Computed values

compound & symmetry & method & result & observed \\
\hline
Y2O2S & Amm2 & DFT-r2SCAN & mass density 4.53 g/cc; formation energy with respect to competing phases 98 meV per atom; cohesive energy per atom 6.79 eV atom⁻¹ & Y2O2S (P-3m1): density = 4.86 g/cm³ \\
BaCdTl & P6₃/mmc & DFT-r2SCAN & magnetic moment 0.00 μB per atom & - \\
Y₁₂Cu₅Ga₂ & Imm2 & DFT-r2SCAN & magnetic moment 0.00 μB per atom & - \\
Na₂CuFeO₄ & P1̄ & r²SCAN+U & maximum on-site magnetic moment 3.93 μB; net magnetization 0.00 T; energy of the lowest non-ferromagnetic order relative to the ferromagnetic state -7 meV per magnetic atom & - \\
LiTi₂IrSn₂ & I4̄2d & DFT-r2SCAN & mean atomic volume 19.2 Å³ per atom & - \\
RbI2Cl & P4/mmm & rev-vdW-DF2 & mean atomic volume 46.1 Å³ per atom & - \\
V₄IrPtB₄ & Immm & DFT-r2SCAN & mean atomic volume 10.2 Å³ per atom & - \\
ZrCu & Pm3̄m & DFT-r2SCAN & rigidity modulus 40 GPa; Young's modulus (Y) 109 GPa & ZrCu (amorphous): shear modulus = 31.3 GPa, Young's modulus = 85 GPa \\